{"formula": "gaseous SeOF3⁺", "case": "singlet, cation of: trifluorooxoselenium", "xc": "ωB97X-D3(BJ)", "d(Se–O) [Å]": 1.548, "center–ligand internuclear distance R(Se–F) [Å]": 1.639, "angle between two Se–F bonds [°]": 100, "angle between the Se–F and Se–O bonds [°]": 118}
{"formula": "gaseous SeO2Cl", "case": "name: chlorodioxoselenium", "xc": "ωB97X-D3(BJ)", "center–ligand internuclear distance R(Se–O) [Å]": 1.607, "d(Se–Cl) [Å]": 2.176, "smallest Cl–Se–O bond angle [°]": 106, "maximum Cl-Se-O angle [°]": 107, "angle between two Se–O bonds [°]": 118}